## hexagonal silicon carbide (space group P63mc, no. 186), O interstitial at the C-core 90° basal Shockley partial dislocation, 4H polytype, Burgers vector 1/3⟨1-100⟩, line along ⟨11-20⟩, glide plane (0001), core structure: glide set, with the single-period reconstruction, one defect per 12.3 Å of line
r2SCAN results
distance between O and its closest neighboring atom at the core, charge +1: 1.74 Å
Löwdin charge on O at the dislocation core in charge state +1: -0.72 e
lowest-energy site to core center distance (q = +1): 1.4 Å
percentage excess in Voronoi volume, in the pristine core, at its preferred site in charge state +1: -1.8 %